Computed values

ZnCa2SrO4 (Cmcm, orthorhombic) / MACE-MPA-0 (machine-learned potential) / ΔE_f -2.62 eV per atom
VWO4 (I4_1md, tetragonal), (110) slab, film thickness 4.7 Å / DFT-HSE06 / electron affinity 4.60 eV
beta-cristobalite SiO2 (I-42d, tetragonal), vanadium at the silicon position, substitution level 1/16 / DFT-HSE06 / computed max. energy gap near E_F 3.123 eV / computed gap between the highest occupied and lowest unoccupied levels 3.123 eV / M_tot per cell 1 μ_B / maximum atom-resolved spin moment 0.799 μ_B; vs measured: undoped SiO2 (amorphous, fused silica): band gap = 9.0 eV (298 K)
CaSr4Te5 (I4/mmm, tetragonal) / DFT-HSE06 / computed energy band gap 2.43 eV
ReMo3S6Se2 (Pmm2, orthorhombic), Se_i (q = 0) center, 24-atom host supercell, chemical potentials taken from the elemental phases / rev-vdW-DF2 (remark: doubtful: the cells may differ in a second way, such as a distortion that only some of them made, so their differences needn't come from the stated change) / ΔE_f 2.65 eV
HgCu2SiS3Se (Cm, monoclinic), (010) slab, film thickness 7.8 Å / r2SCAN+D3(BJ) / E_surf 0.66 J/m2
Pb2Lu (I4/mmm, tetragonal), (100) slab, film thickness 9.6 Å / r2SCAN+SOC / D(E) averaged from about 0.2 eV below to about 0.2 eV above E_F 0.852 states/eV per atom
MoWTa6 (I4/mmm, tetragonal) / DFT-HSE06 / computed energy band gap 0.00 eV
In2ZnCu2S5 (P1, triclinic), Tl_In center (site 1 of 2), substitution level 1/8 / DFT-r2SCAN / substitutional energy 1.33 eV
UOS (P4/nmm, tetragonal), (100) slab, film thickness 3.7 Å / PBEsol+SOC / E_surf 0.61 J/m2
Bi3SbSeTe5 (Pm, monoclinic) / B3LYP / computed energy band gap 0.99 eV
CsBC4N4 (C2/c), Cd substituting for B, 1 in 4 / DFT (LDA) (remark: doubtful: it includes the strain energy of another functional's geometry) / substitutional energy 5.84 eV
BSi2P (I-42d, tetragonal), (110) slab, film thickness 5.3 Å / HSE12s (remark: doubtful: the k-mesh, or the interpolation on it, may be too coarse) / computed energy band gap 0.00 eV
AlNiCoZrY (Pmm2, orthorhombic) / DFT-r2SCAN / D(E) averaged from about 0.4 eV below to about 0.4 eV above E_F 0.878 states/eV per atom
Si (Ia-3), Ru substituting for Si, 1 in 64 / vdW-DF3-opt2 (remark: doubtful: it includes the strain energy of another functional's geometry) / substitutional energy 0.24 eV
H4CoO2Br2 (C2/m, monoclinic), Va_H (q = 0) center, 27-atom supercell / HSE12s (remark: doubtful) / computed max. energy gap near E_F 2.610 eV
InCu3Ag (P-1, triclinic), Va_Cu (q = 0) center (site 1 of 4), 30-atom host supercell, chemical potentials taken from the elemental phases / DFT-r2SCAN / ΔE_f 0.70 eV
Li2K2SeTe (P4mm, tetragonal), P_Te center, substitution level 1/4 / HISS / computed max. energy gap near E_F 2.457 eV / computed gap between the highest occupied and lowest unoccupied levels 0.000 eV / M_tot per cell 1 μ_B / maximum atom-resolved spin moment 0.572 μ_B
NbV3Mo2Si4 (Amm2) / DFT-HSE06 / V/N 13.7 A^3/atom
Mo5NbTa4 (P4/mmm, tetragonal), (110) slab, film thickness 6.8 Å / DFT-r2SCAN / mean NN distance 2.747 angstrom / z_max − z_min of the slab's atomic positions 4.511 angstrom / shortest nearest-neighbor distance 2.724 angstrom
Pt2CoZr (I4/mmm, tetragonal) / AM05 (remark: doubtful: it includes the strain energy of another functional's geometry) / ΔE_f -0.71 eV per atom
MgRbCl3 (P6_3/mmc, hexagonal), Va_Rb (q = 0) center (site 2 of 2), 40-atom host supercell, chemical potentials taken from the elemental phases / DFT-PBEsol / ΔE_f 5.40 eV
AlCoIrTi (F-43m, cubic), Pt_Ir center, substitution level 1/8 / BEEF-vdW (remark: doubtful: the average over energy may be far from the value at the Fermi level itself, and can even change the other way) / spin polarization near the Fermi level 50.44 %
V2MnPd8 (C2/m) / SevenNet-l3i5 (machine-learned potential) / V/N 14.9 A^3/atom
CoFe4Zr5 (P4/mmm, tetragonal) / DFT-r2SCAN / D(E) averaged from about 0.2 eV below to about 0.2 eV above E_F 0.795 states/eV per atom / spin polarization near the Fermi level -23.34 % / maximum atom-resolved spin moment 1.830 μ_B
Ag2RhF8 (C2/m, monoclinic) / DFT (LDA) / computed energy band gap 0.00 eV
AgRh2Ba4 (I-42d, tetragonal), In_Ag center, substitution level 1/4 / DFT-r2SCAN / D(E) averaged from about 0.4 eV below to about 0.4 eV above E_F 0.485 states/eV per atom
TiBaO3 (Pm, monoclinic), Si_O center (next to 1 Ti), substitution level 1/18 / DFT-HSE06 (remark: doubtful: the cell isn't fully relaxed) / substitutional energy 9.49 eV
SnPd2Se3 (P-3, trigonal), Pd_i (q = 0) center, 36-atom host supercell, chemical potentials taken from the elemental phases / DFT-HSE06 (remark: doubtful: it includes the strain energy of another functional's geometry) / ΔE_f -0.69 eV
tetragonal Na3SbS4 (P-42_1c, tetragonal), H_i (q = 0) center, 32-atom host supercell, chemical potentials taken from the elemental phases / SCAN+rVV10 (remark: doubtful: it includes the strain energy of another functional's geometry) / ΔE_f 0.74 eV
Rh2NiPt2Co2 (Pm, monoclinic) / DFT-r2SCAN / magnetic moment per atom 0.95 μ_B/atom
Ba6O5F (C2/m, monoclinic), Cl_O center (site 3 of 3), substitution level 1/15 / DFT-PBEsol / D(E) averaged from about 0.4 eV below to about 0.4 eV above E_F 0.214 states/eV per atom